Calculated properties

4H-zinc sulphide, +0.5% uniaxial strain parallel to [0001] / HSE06 / calculated band gap 3.28 eV; vs observed: unstrained ZnS (4H, P63mc): band gap = 3.85 eV
Cd2ScIn3O8 (R-3m) / PBEsol / hole mass (harmonic mean over directions) 1.316 m_e / shear modulus (Hill average) 46.08 GPa / Young's modulus (Hill average) 124.8 GPa / highest zone-centre vibration of the computed cell 589.9 cm⁻¹ / energy of mixing from CdIn2O4 and CdSc2O4 in the Fd-3m structure 20.17 meV/atom / Poisson's ratio (Hill average) 0.354
YScO2 (R-3m) / PET-OMat-S (machine-learned potential) (remark: without LO-TO splitting) / top optical phonon 618 cm-1
CdZn3Si2O8 (R-3m) / PET-OMAD-S (machine-learned potential) / lowest optical phonon at the zone centre (negative if imaginary) 77.97 cm⁻¹ / mean lattice thermal conductivity at 300 K 3.653 W/(m K) / lattice thermal conductivity across the c axis at 300 K 3.554 W/(m K) / lattice thermal conductivity along the c axis at 300 K 3.850 W/(m K) / mean lattice thermal conductivity at 300 K with a single isotope of each element 3.699 W/(m K)
rubidium hexafluororuthenate(V) (R-3m) / SCAN / net moment 0.38 μB/atom
ScAu2Ga4 (R-3m) / HSE06 / volume 18.1 Å³/atom
Fr2PbCl4 (I4/mmm) / BLYP+SOC / energy of formation -1.65 eV/atom
TaWV2S8 (Pmm2) / r2SCAN+D3(BJ) / energy of formation -1.11 eV/atom
GaB2P2Sb (P3m1) / HSE06 / volume 16.6 Å³/atom
Ga2Se2S (Cm) / PBEsol+D3(BJ) (remark: doubtful: it includes the strain energy of another functional's geometry) / energy of formation -0.60 eV/atom
RbKBr2 (Fm-3m) / LDA / lowest optical phonon at the zone centre (negative if imaginary) 92.21 cm⁻¹ / mean electronic relative permittivity 3.156 / long-wavelength refractive index (mean over directions) 1.776 / birefringence (extraordinary less ordinary index) 0.000
BaCdOSe (P63mc), +0.75% biaxial strain parallel to (0001) / r2SCAN+D4 / lowest optical phonon at the zone centre (negative if imaginary) 43.43 cm⁻¹ / mean electronic relative permittivity 4.965 / long-wavelength refractive index (mean over directions) 2.228 / birefringence (extraordinary less ordinary index) -0.224
Ti2AlN MAX phase, +2% uniaxial strain parallel to [1-100] / r²SCAN / density of states within about 0.2 eV of the Fermi level 0.457 states/eV per atom / energy relative to the unstrained cell 4.696 meV/atom / uniaxial stress, positive in tension 5.769 GPa
In2Al2PBi3 (P-4m2) / PBEsol / energy of formation 0.05 eV/atom
Mg2Si2P3Bi (C2) / LDA (remark: doubtful: it includes the strain energy of another functional's geometry) / energy of formation -0.24 eV/atom
Rb2YGaBr6 (R-3) / PBEsol (remark: doubtful) / hole mass (harmonic mean over directions) 0.744 m_e
Au3Cu2In (P-6m2) / PBEsol (remark: without LO-TO splitting) / top optical phonon 217 cm-1
Cs2RuBr6 (Fm-3m) / LDA / net moment 0.22 μB/atom
K2PtSe2 (Cmc21) / LDA (remark: doubtful) / hole mass (harmonic mean over directions) 2.149 m_e
Cd3BeS2Te2 (R3m) / M08-SO / calculated smallest direct gap 2.391 eV
RbCsGaF5 (Pmmm) / r²SCAN / density 3.961 g/cm³ / mean distance to the nearest neighbour 2.171 Å / lattice constant a 3.950 Å / lattice constant b 6.155 Å / lattice constant c 6.605 Å / mean distance from the Cs site to its 10 nearest neighbours 3.141 Å
BaCuBiSe3 (P21/m) / PET-MAD-S 1.6 (machine-learned potential) / lowest optical phonon at the zone centre (negative if imaginary) 36.57 cm⁻¹
Ga3AlP3Sb (Cm) / HSE06 / energy of formation -0.45 eV/atom
MgZn4S5 (I-4) / LDA / volume 19.4 Å³/atom
Bi3InSe3Te3 (R3m) / r2SCAN+rVV10 / volume 31.1 Å³/atom
AlLaAgIn (F-43m) / PET-OMAD-S (machine-learned potential) / elastic constant C11 57.21 GPa / elastic constant C12 64.56 GPa / elastic constant C44 -2.28 GPa
Nb3Co2Cu (P-3m1) / LDA / density of states within about 0.2 eV of the Fermi level 0.868 states/eV per atom
Co2NiCu3Sn6 (R-3), P = 8 GPa / N12 / volume 16.2 Å³/atom
CaCuAl (I4/mmm) / r²SCAN / volume 21.6 Å³/atom
wurtzite cadmium selenide (P63mc), -2.25% uniaxial strain parallel to [11-20] / optB86b-vdW / calculated band gap 0.41 eV; vs observed: unstrained CdSe (P63mc): band gap = 1.8 eV (295 K)
Ta2FeCoCu4 (Cmmm) / PBEsol (remark: without LO-TO splitting) / top optical phonon 258 cm-1
CoNiW2As4 (P-3m1) / r²SCAN / volume 15.0 Å³/atom